Simulation summary

HfZr2N3 (P-3m1) was studied in PBEsol, where its formation energy equals -1.98 eV atom⁻¹.
Within PET-MAD-S 1.6 (machine-learned potential), PbCdSeTe (R3m) is found to have a formation energy of -0.56 eV atom⁻¹.
Within PW91, KNaNiF4 (I4mm) (remark: doubtful: it includes the strain energy of another functional's geometry) is found to have a formation energy of -2.45 eV atom⁻¹.
BiPTe₂ (P3m1) was studied in r²SCAN+rVV10, where its formation energy equals 0.04 eV atom⁻¹.
BaSrHfPbO₆ (Pmm2) was studied in LDA (remark: doubtful: it includes the strain energy of another functional's geometry), where its formation energy equals -2.84 eV atom⁻¹.
Within LDA, Si₅GeN₈ (Pm) (remark: doubtful: it includes the strain energy of another functional's geometry) is found to have a formation energy of -1.30 eV atom⁻¹.
Within optB86b-vdW, SbNiS3 (C2/m) (remark: doubtful: it includes the strain energy of another functional's geometry) is found to have a formation energy of -0.24 eV atom⁻¹.
Within PBE, InAlPSb (R3m) is found to have a formation energy of -0.24 eV atom⁻¹.
KLaHf₂O₆ (Amm2) was studied in PBE, where its formation energy equals -3.33 eV atom⁻¹.
Within AM05, WTaGeSi₃ (Cm) (remark: doubtful: it includes the strain energy of another functional's geometry) is found to have a formation energy of -0.43 eV atom⁻¹.
Within PBEsol, TiSiO4 (Pmc21) is found to have a formation energy of -2.92 eV atom⁻¹.
Within MACE-MPA-0 (machine-learned potential), MnCo₃PtNi₃ (P4̄m2) is found to have a formation energy of -0.03 eV atom⁻¹.